Simulation summary

Compound & Theory & Remark & log₁₀ of the rate coefficient in cm³ molecule⁻¹ s⁻¹ at 100 °C in the high-pressure limit & log₁₀ of the rate coefficient in cm³ molecule⁻¹ s⁻¹ at 200 °C in the high-pressure limit & log₁₀ of the rate coefficient in cm³ molecule⁻¹ s⁻¹ at 300 °C in the high-pressure limit & log₁₀ of the rate coefficient in cm³ molecule⁻¹ s⁻¹ at 400 °C in the high-pressure limit \\
\hline
protonolysis reaction MoF6(g) + N2H4(g) → Mo(NH2NH)F5(g) + HF(g) & transition-state theory with Eckart tunneling on ωB97M-V//ωB97X-D3(BJ) & this method missed its lab check on rates & -19.0 & -18.0 & -17.2 & -16.7 \\